DFT results

CaIrGaAl [C2/m] | r2SCAN | ρ × λ (worst axis) 40.6 ×10⁻¹⁶ Ω m²
ThHg₂ [P6₃/mmc, no. 194] | r2SCAN | ρ × λ (worst axis) 77.4 ×10⁻¹⁶ Ω m²
Y₂Ni₂Ag [P4/mbm, no. 127] | r2SCAN | ρ × λ (worst axis) 16.7 ×10⁻¹⁶ Ω m²
Zr2V2GeSi [P4mm] | r2SCAN | ρ × λ (worst axis) 44.6 ×10⁻¹⁶ Ω m²
ZrNi₄ [Imma, no. 74] | r2SCAN | ρ × λ (worst axis) 39.8 ×10⁻¹⁶ Ω m² | degree of spin polarization of the current -5 %
GaGe₂Bi [I4̄2d, no. 122] | r²SCAN+rVV10 | ρ × λ (worst axis) 130 ×10⁻¹⁶ Ω m²
In₂Bi [P6₃/mmc, no. 194] | r²SCAN+rVV10 | ρ × λ (worst axis) 13.8 ×10⁻¹⁶ Ω m²
Y₃RhPd₂In₂Sn [Amm2, no. 38] | r2SCAN | ρ × λ (worst axis) 28.1 ×10⁻¹⁶ Ω m²